Simulation summary

Within r2SCAN meta-GGA, an O atom (bonded to 1 Ga and 2 Zn; 3.70 Å from the defect) at interstitial H (charge -1; as a hydroxyl; nearest metals Ga at 2.4 Å, Zn at 2.5 Å, Zn at 2.9 Å, Zn at 2.9 Å and Ga at 3.1 Å) in amorphous InGaZnO4 (cooled at 3 K/ps) (remark: such values missed their lab check; a learned potential made the glass; metals trap two of the electrons, and in HSE06 such forms are almost never as stable as charge +1) is found to have a quadrupole coupling C_Q of ¹⁷O of 3.49 MHz and a field-gradient asymmetry η of 0.43.